Task: estimate the HISS result for the O self-interstitial (O(i)) in A-lanthanum sesquioxide (net spin 0 μB at charge 0 and 1 μB at charge -1, in a metastable form at charge 0) (remark: a lower electronic state was found; one charge is never the lowest (negative U); one vibration describes it poorly; the host also self-traps holes; such barriers missed their lab check, and real ones can be far lower).
Answer: classical hole capture barrier at charge -1 from the configuration coordinate diagram 0.19 eV

Task: estimate the HSE06-D3(BJ)//r2SCAN+rVV10 result for the reaction O-H* + FeCp2 → O-Fe(C5H5)* + CpH (first ligand exchange) on α-cristobalite SiO2(101) surface with a single-silanol density of 4.9 nm⁻² (1.63 nm² cell) (remark: not checked against measurements).
Answer: adsorption energy prior to reaction, negative for binding -0.78 eV, overall reaction energy, from separated reactants to separated products 0.36 eV and reaction energy at the most stable site found, from separated reactants to separated products 0.30 eV

Q: What does HSE06 on r2SCAN geometries give for an O atom (bonded to 2 In and 1 Ga; 3.63 Å from the defect) at an O vacancy holding two H (charge 0; as two H on metals; the missing O was bonded to 3 In and 1 Ga; nearest metals Ga at 2.1 Å, In at 2.2 Å, In at 2.2 Å, In at 2.3 Å and In at 3.6 Å) in amorphous indium gallium oxide with an atomic In:Ga ratio of 3:1 (remark: such values missed their lab check; a learned potential made the glass)?
A: The C_Q(¹⁷O) is 4.84 MHz.

Q: What does r2SCAN+rVV10 give for the etch step (*Ge)2(*GeH)SiF + HF(g) + H2O(g) → (*Ge)(*GeH)SiF2 + *GeH + H2O(g) (HF breaking the Si-Ge back bond, with H2O as the proton's relay) on (100) surface of Si0.5Ge0.5 in the 2×1 reconstruction with one H at each end of every dimer (at the Si that starts bonded to F at 1.61, Ge at 2.38, Ge at 2.39 and Ge at 2.45 Å, whose 2.39 Å bond breaks, 1.22 nm² cell) (remark: one random arrangement of the alloy)?
A: The dipole moment change Δμz per cell (z pointing out of the surface, after minus before the step, any volatile product removed) is -0.09 e Å.

Task: estimate the r2SCAN+rVV10 result for the band of the symmetric N-H stretch of weakly hydrogen-bonded NH2 bonded to Hf and Si (one mode per cell) at the reacting site after the step N-Hf(NH2)(NEtMe)2* + NH3 → N-Hf(NH2)2(NEtMe)* + HNEtMe (earlier: Hf(NEtMe)4 binds at N-H and loses NEtMe as HNEtMe, then NH3 replaces the grafted group's NEtMe with NH2, releasing HNEtMe) on β-Si3N4(0001) with surface densities of 6.0 nm⁻² for NH2 and 6.0 nm⁻² for NH (1.5 nm² cell) (remark: such values missed their lab check in r2SCAN+rVV10; the product may have lower forms; rough for a hydrogen-bonded group).
Answer: 0→1 transition wavenumber (Morse oscillator estimate) 3296 1/cm

Task: estimate the PBEsol + harmonic transition-state theory on rescaled r2SCAN geometries and vibrations result for N interstitial migration in Os (osmium) in P63/mmc, #194 (in the fastest direction, along [001]) (remark: the same calculation in r2SCAN missed its lab check on diffusivities; reaching this path from the most stable site may cost more).
Answer: log₁₀[D(100 °C)/(m² s⁻¹)] -21.8, log₁₀[D(400 °C)/(m² s⁻¹)] -14.9, log₁₀[D(800 °C)/(m² s⁻¹)] -11.8, apparent activation energy of the diffusion coefficient at 400 °C 1.14 eV and common logarithm of the diffusion frequency factor D₀ in m²/s at 400 °C -6.4

Q: What does PBE0-D3(BJ)/SMD//B3LYP-D4 with 12 explicit outer waters give for the aqueous equilibrium [Ca(SO4)(H2O)7] ⇌ [Ca(SO4)(OH)(H2O)5]⁻ + H2O + H⁺ (ligand, in any protonation state: sulfate) (remark: the same calculation in ωB97M-V/SMD missed its lab check; the method's mean absolute error on like measurements is 2.2 log units)?
A: The acidity constant pK_a at 25 °C is 11.7.

Task: estimate the DFT-PBEsol result for a single adatom of Mn at a step of type A (square microfacet) on Pd(111).
Answer: E_step − E_terrace (adatom at the lower step edge) -0.924 eV